DFT results

Ca3LaAl8 (space group R3m) was studied in vdW-DF-cx, where its mean density of states in a window of roughly ±0.4 eV centred on EF equals 0.533 states/eV per atom.
Within vdW-DF-C09, a V_O[0] center in TlCrC2O6 (space group R-3) (30-atom supercell) is found to have a cell spin magnetic moment of 9 Bohr magnetons and a largest atomic spin magnetic moment of 2.891 Bohr magnetons.
Within HSE03, the HfTaVC2(11-20) surface (space group R3m) (slab thickness = 6.2 Å) (remark: doubtful: it includes the strain energy of another functional's geometry) is found to have a γ_surf of 3.22 J/m².
A Pd_In center in wurtzite InAs (space group P6_3mc) (dopant: Pd, 5.56%) was studied in DFT (PBEsol) (remark: doubtful), where its cell spin magnetic moment equals 0.188 Bohr magnetons and its largest atomic spin magnetic moment equals 0.036 Bohr magnetons.